Compound & Symmetry & Case & measured & Theory & Remark & Result \\
\hline
hafnium vanadium oxide (HfVO$_{4}$) & Pc, no. 7 & - & - & PET-OMat-S (machine-learned potential) & - & compression modulus 203 GPa \\
PtTl$_{2}$ intermetallic & I4/mcm, no. 140 & neutral $\mathrm{H_{i}}$ center, Tl-rich limit, 24-atom supercell & - & r2SCAN & - & E$_{form}$ 0.42 eV \\
tantalum niobium carbide (TaNb$_{2}$C$_{3}$) & P-3m1, no. 164 & neutral $\mathrm{v_{C}}$ center (next to 3 Nb and 3 Ta), 24-atom supercell, referenced to the pure elements & - & SevenNet-0 (machine-learned potential) & - & E$_{form}$ 0.51 eV \\
PbSiGe2 & P3m1 & (11-20) surface, 8.3 Å film & - & PBEsol & - & mean NN distance 2.480 Å; distance between the top and bottom atomic planes of the slab 7.157 Å; shortest interatomic distance 2.381 Å \\
SnGe$_{2}$N$_{4}$ & P2$_{1}$/m, no. 11 & - & - & PBEsol & - & transverse elastic wave velocity in the polycrystal 3.175 km/s; Debye temperature from elastic constants 443.7 K \\
hafnium(IV) oxide & Pca2$_{1}$, no. 29 & (1 0 0) face, 5.2 Å thick layer & - & PBE & doubtful: it includes the strain energy of another functional's geometry & surface energy σ 1.14 J m-2 \\
SnO2 & P3121 & (0001) surface, 8.3 Å film & SnO2 (P42/mnm): electron affinity 4.9 eV & PBE & - & CBM depth below vacuum 5.97 eV \\
Pd$_{5}$Ni intermetallic & P-3m1, no. 164 & - & - & r2SCAN & - & density of states within about 0.2 eV of the Fermi energy 0.980 states/eV per atom; spin polarization around the Fermi energy -52.31 %; maximum atom-resolved spin moment 1.164 Bohr magnetons \\
tantalum disulphide & R-3m, no. 166 & - & - & LDA (VWN) & - & Fermi-level density of states 0.499 states/eV per atom; average band velocity magnitude at E$_{F}$ 5.911 10⁵ m/s \\
SnGe$_{2}$Se$_{2}$Te & P3m1, no. 156 & - & - & PBE & - & lattice parameter a 4.147 Å; unit-cell edge length c 10.71 Å; calculated density 5.722 g/cm3; mean NN distance 2.802 Å; shortest interatomic distance 2.721 Å \\
Sn3S5Se & R3 & sheet, 1 layer & - & PBE+D3(BJ) & doubtful & E$_{vac}$ − E$_{VBM}$ 6.63 eV \\
HfTi3N4 & P4/mmm & (110) surface, 6.5 Å film & - & PBE & - & mean NN distance 2.079 Å; distance between the top and bottom atomic planes of the slab 4.572 Å; shortest interatomic distance 1.977 Å \\
CdSnO3 & C2/m & - & - & LDA & - & volume per atom 13.3 Å3/atom \\
In$_{2}$Al$_{2}$AsSb$_{3}$ & Amm2, no. 38 & - & - & MACE-MPA-0 (machine-learned potential) & - & compression modulus 47 GPa \\
CoFe intermetallic & C2/m, no. 12 & neutral $\mathrm{v_{Co}}$ center (14-fold site), supercell size: 24 atoms & - & r2SCAN & - & density of states within about 0.4 eV of the Fermi energy 0.493 states/eV per atom; spin polarization around the Fermi energy -44.61 %; net magnetic moment of the simulation cell (spin only) 54.11 Bohr magnetons; maximum atom-resolved spin moment 3.041 Bohr magnetons \\
InAlPSb & P3m1, no. 156 & - & - & r2SCAN & - & density of states within about 0.2 eV of the Fermi energy 0.029 states/eV per atom \\
ST12 germanium & - & (0 0 1) face, H-terminated 5.3 Å slab & - & PBE & - & E$_{vac}$ − E$_{VBM}$ 5.22 eV \\
GaAlO3 & R3c & (11-20) surface, 4.9 Å film & - & PBE+D3 & doubtful: it includes the strain energy of another functional's geometry & surface energy σ 1.97 J m-2 \\
B$_{2}$PAs & P-4m2, no. 115 & neutral $\mathrm{H_{i}}$ center, supercell size: 32 atoms & - & r2SCAN & - & net magnetic moment of the simulation cell (spin only) 0.999 Bohr magnetons; maximum atom-resolved spin moment 0.259 Bohr magnetons \\
PdSeS & Pca2$_{1}$, no. 29 & (1 0 0) face, 5.8 Å thick layer & - & PBE & - & E$_{vac}$ − E$_{VBM}$ 5.36 eV \\
hafnium tantalum niobium nitride (HfTaNb$_{2}$N$_{4}$) & P3m1, no. 156 & (11-20) face, 7.5 Å thick layer & - & PET-MAD-S 1.6 (machine-learned potential) & - & surface energy σ 2.72 J m-2 \\
InGa4Sb5 & Cm & neutral Ga vacancy (site 1 of 4), 30-atom cell & - & PBEsol+D3(BJ) & doubtful: the moment doesn't fit the electron count, so bands are partly filled on this k-mesh & net magnetic moment of the simulation cell (spin only) 0.722 Bohr magnetons; maximum atom-resolved spin moment 0.064 Bohr magnetons \\
InSe & R3m & sheet, 2 layers & - & PBEsol+D3(BJ) & - & E$_{vac}$ − E$_{VBM}$ 5.47 eV \\
HP3-silicon(IV) sulfide & - & (1 1 0) face, 17.1 Å thick layer & - & LDA & - & E$_{vac}$ − E$_{VBM}$ 6.83 eV \\